Computed values

crystal	system	functional	remark	result
a-In–Ga–Zn–O with cation ratio In:Ga:Zn = 5:1:3	O atom (bonded to 3 In and 1 Zn; 3.92 Å from the defect) at interstitial H (charge -1; as H on metal; nearest metals Zn at 1.7 Å, In at 1.9 Å, Zn at 2.5 Å, Ga at 2.9 Å and In at 3.2 Å)	LAK on r2SCAN geometries	such values missed their lab check; a learned potential made the glass; usually not the lowest form at this charge	¹⁷O quadrupolar coupling constant C_Q 1.81 MHz
amorphous ternary oxide containing indium and zinc in a mole ratio of 5 to 1	O atom (bonded to 3 In; to 4 In without the defect; 3.30 Å from the defect) at an O vacancy (charge +2; the missing O was bonded to 2 In and 1 Zn; nearest metals Zn at 2.1 Å, In at 2.5 Å, In at 2.5 Å, Zn at 2.6 Å and In at 3.4 Å)	LAK on r2SCAN geometries	such values missed their lab check; a learned potential made the glass	¹⁷O quadrupolar coupling constant C_Q 5.43 MHz
a-In–Ga–Zn–O with cation ratio In:Ga:Zn = 2:1:3	O atom (bonded to 2 In and 1 Zn; 3.81 Å from the defect) at an O vacancy holding one H (charge +1; as H on metal; the missing O was bonded to 4 In; nearest metals In at 2.1 Å, In at 2.2 Å, In at 2.4 Å, In at 2.7 Å and Zn at 3.0 Å)	r2SCAN	such values missed their lab check; a learned potential made the glass	¹⁷O quadrupolar coupling constant C_Q 4.66 MHz; electric field gradient asymmetry parameter 0.45
amorphous In-Zn oxide (In:Zn = 2:1)	O atom (bonded to 3 In; 2.69 Å from the defect) at an O vacancy holding two H (charge +2; as one H on metal and a hydroxyl; the missing O was bonded to 4 In; nearest metals In at 1.9 Å, In at 2.4 Å, In at 2.5 Å, In at 2.9 Å and Zn at 3.5 Å)	HSE06 on r2SCAN geometries	such values missed their lab check; a learned potential made the glass	¹⁷O quadrupolar coupling constant C_Q 4.60 MHz